- Cu(110) slab, initially bare, with Cl surface coverage of 16.7 atoms per square nanometre, reaction Cl(g) → Cl(surface), 0.72 nm² cell: r2SCAN+rVV10 (remark: this method missed its lab check; a rebuilt layer, which a real surface needn't reach) mean energy change of the reaction on going from zero to this coverage -3.05 eV
- the gas-phase reaction [GaH2(NH2)]2 → 2 GaH2(NH2): a collision-limit estimate on PBE0-D3(BJ) (remark: not checked against measurements) log10 of the upper limit to the high-pressure-limit rate constant (s⁻¹) at 200 °C -1.5, log10 of the upper limit to the high-pressure-limit rate constant (s⁻¹) at 300 °C 2.1, log10 of the upper limit to the high-pressure-limit rate constant (s⁻¹) at 400 °C 4.7